TiNiGe (space group Pnma, no. 62)
functional: GGA-PBEsol
formation energy: -0.7 eV per atom

Pb3SnS3Se (space group R3m, no. 160)
functional: HSE06
formation energy: -0.5 eV per atom

CsH2I (space group Pmmn, no. 59)
functional: SevenNet-l3i5+D3(BJ) (machine-learned potential)
formation energy: -0.8 eV per atom

Sr2Cu (space group Pnnm, no. 58)
functional: r²SCAN
formation energy: 0.0 eV per atom